Relaxed structures from a DFT study of La on Al's site in Ga3AlAs4 (P-43m)

They can include metastable forms and reference structures, such as a clean host or a free molecule. Learned potentials proposed many of the starting structures, and made any amorphous part.

A periodic cell (Al5As24Ga18La, charge -2), relaxed in DD-RSH-CAM with forces of up to 0.15 eV/Å left:
48
Lattice="-5.6712 -5.6712 5.6712 -5.6712 5.6712 5.6712 -5.6712 0 -11.3425" pbc="T T T"
As -7.034 1.373 -7.231
As -10.06 4.345 -6.929
Ga -8.473 2.84 -5.802
Ga -8.441 -2.738 -5.659
Al -5.599 0.054 -5.745
Al -11.34 0.024 -5.623
La -11.488 -5 -4.986
As -6.954 -1.327 -4.286
As -9.894 1.451 -4.263
As -12.831 3.973 -4.136
As -9.258 -3.71 -3.611
Ga -2.869 -0.039 -2.97
Ga -8.476 -0.007 -2.878
Ga -5.731 -2.848 -2.722
Ga -11.253 -2.62 -2.741
Ga -11.37 2.692 -2.677
As -4.223 -1.396 -1.419
As -7.059 1.411 -1.435
As -9.912 4.185 -1.372
As -9.873 -1.269 -1.28
As -12.822 1.293 -1.307
Ga -8.364 -2.855 -0.079
Al -5.608 0.061 -0.028
Ga -8.478 2.801 0.02
Al -11.34 0.042 0.141
As -9.881 -4.206 1.326
As -7.059 -1.32 1.344
As -12.697 -1.508 1.394
As -4.175 1.43 1.406
As -7.025 4.22 1.385
As -9.921 1.475 1.504
Ga -14.886 -0.628 2.071
Ga -5.67 -2.774 2.714
Ga -11.295 -2.863 2.828
Ga -2.861 -0.135 2.821
Ga -8.487 0.012 2.836
Ga -5.585 2.883 2.873
As -7.171 -4.18 3.974
As -12.836 1.266 4.165
As -7.042 1.411 4.239
As -9.957 -1.359 4.251
As -4.312 -1.424 4.287
Ga -8.502 -2.824 5.541
Al -11.383 0.082 5.663
Ga -8.54 2.757 5.65
As -7.104 -1.419 7.08
As -9.921 1.358 7.104
Ga -8.583 -0.101 8.583

A periodic cell (Al5As24Ga18La, charge -4), relaxed in DD-RSH-CAM with forces of up to 0.17 eV/Å left:
48
Lattice="-5.6712 -5.6712 5.6712 -5.6712 5.6712 5.6712 -5.6712 0 -11.3425" pbc="T T T"
As -7.04 1.432 -7.234
Ga -8.512 2.804 -5.811
Ga -8.891 -2.951 -5.738
Al -5.679 0.038 -5.747
La -10.755 -5.24 -4.842
As -7.17 -1.397 -4.446
As -9.935 1.419 -4.3
As -9.038 -3.683 -3.243
Ga -11.369 -2.73 -3.021
Ga -5.812 -2.774 -2.884
Ga -8.51 -0.03 -2.904
Ga -11.443 2.765 -2.856
Ga -5.615 2.759 -2.899
Ga -14.212 0.011 -2.777
Ga -2.764 0.027 -2.802
As -4.308 -1.408 -1.462
As -7.096 1.406 -1.463
As -10.007 -1.326 -1.418
As -9.98 4.152 -1.394
As -12.818 1.434 -1.341
Ga -8.537 -2.855 -0.136
Al -11.38 0.048 0.027
Al -5.686 0.02 -0.033
Ga -8.537 2.772 0.007
As -7.153 -1.384 1.334
As -4.244 1.456 1.324
As -9.861 -4.312 1.353
As -12.704 -1.529 1.352
As -7.098 4.21 1.402
As -9.986 1.439 1.469
Ga -2.84 -0.006 2.728
Ga -5.789 -2.781 2.835
Ga -8.534 0.009 2.811
Ga -5.641 2.828 2.82
Ga -14.002 -0.271 2.99
As -4.328 -1.286 4.14
As -9.935 -1.432 4.216
As -7.122 1.443 4.224
As -6.957 -4.328 4.328
As -4.323 4.28 4.27
As -12.621 1.329 4.351
Ga -8.449 -2.845 5.558
Al -5.707 0.04 5.627
Ga -8.617 2.788 5.652
Al -11.266 -0.065 5.753
As -7.191 -1.292 7.015
As -7.176 4.151 7.032
As -9.991 1.426 7.164

A periodic cell (Al5As24Ga18La, charge -3, net moment 1 μB), relaxed in DD-RSH-CAM with forces of up to 0.10 eV/Å left:
48
Lattice="-5.6712 -5.6712 5.6712 -5.6712 5.6712 5.6712 -5.6712 0 -11.3425" pbc="T T T"
As -7.035 1.364 -7.25
As -10.05 4.367 -6.924
Ga -8.466 2.834 -5.822
Ga -8.518 -2.81 -5.655
Al -5.626 0.049 -5.745
Al -11.343 0.033 -5.648
La -11.425 -4.962 -4.951
As -6.996 -1.354 -4.313
As -9.898 1.457 -4.277
As -12.823 4.012 -4.181
As -9.182 -3.736 -3.52
Ga -2.865 -0.033 -2.965
Ga -8.48 -0.001 -2.891
Ga -11.238 -2.646 -2.757
Ga -14.228 -0.111 -2.757
Ga -5.748 -2.831 -2.729
Ga -11.388 2.709 -2.701
As -4.229 -1.395 -1.419
As -7.065 1.408 -1.434
As -9.929 4.177 -1.366
As -9.871 -1.277 -1.288
As -12.813 1.301 -1.31
Ga -8.37 -2.854 -0.067
Al -5.61 0.06 -0.021
Ga -8.489 2.793 0.018
Al -11.337 0.041 0.133
As -9.897 -4.219 1.322
As -12.695 -1.517 1.383
As -7.064 -1.319 1.354
As -4.184 1.459 1.397
As -7.036 4.219 1.381
As -9.932 1.48 1.505
Ga -14.881 -0.635 2.087
Ga -5.677 -2.776 2.736
Ga -11.295 -2.87 2.824
Ga -2.875 -0.13 2.788
Ga -8.491 0.016 2.835
Ga -5.589 2.908 2.88
As -7.159 -4.206 4.006
As -9.961 -1.355 4.246
As -12.804 1.275 4.203
As -7.045 1.421 4.229
As -4.308 -1.407 4.278
Ga -8.491 -2.807 5.531
Al -11.36 0.071 5.686
Ga -8.548 2.752 5.656
As -7.088 -1.414 7.062
As -9.914 1.347 7.131

A periodic cell (Al5As24Ga18La, charge -1, net moment 1 μB), relaxed in DD-RSH-CAM:
48
Lattice="-5.6712 -5.6712 5.6712 -5.6712 5.6712 5.6712 -5.6712 0 -11.3425" pbc="T T T"
As -9.902 -1.474 -7.101
As -7.094 1.31 -7.114
La -10.588 -4.87 -6.414
Al -5.65 -0.015 -5.721
Ga -8.449 2.712 -5.641
Ga -8.424 -2.763 -5.5
As -12.53 4.456 -4.477
As -4.315 1.42 -4.313
As -7.013 -1.332 -4.181
As -9.976 1.406 -4.238
As -9.731 -4.124 -3.868
Ga -14.076 -0.192 -2.906
Ga -2.966 -0.055 -2.905
Ga -11.447 2.91 -2.916
Ga -8.557 0.02 -2.814
Ga -5.688 2.833 -2.848
Ga -11.364 -2.796 -2.711
As -4.257 -1.482 -1.383
As -12.821 1.414 -1.416
As -7.101 1.425 -1.433
As -9.952 4.163 -1.39
As -7.058 -4.252 -1.303
As -9.972 -1.34 -1.338
Al -5.672 -0.001 -0.078
Ga -8.551 -2.827 0.003
Al -11.394 0.06 0.042
Ga -8.507 2.797 0.03
As -7.148 -1.316 1.347
As -12.782 -1.419 1.416
As -4.272 1.315 1.379
As -7.089 4.24 1.433
As -9.952 1.422 1.453
Ga -2.761 -0.131 2.72
Ga -5.826 -2.746 2.755
Ga -5.713 2.704 2.778
Ga -8.549 0.009 2.885
Ga -11.358 2.8 2.89
Ga -14.107 -0.07 3.003
As -7.446 -4.103 4.059
As -4.118 3.932 4.112
As -10.023 -1.362 4.28
As -7.121 1.397 4.303
Al -5.62 -0.016 5.614
Ga -8.64 -2.792 5.68
Al -11.329 0.047 5.771
Ga -8.42 2.911 5.785
As -6.993 -1.49 6.987
As -9.896 1.414 7.187
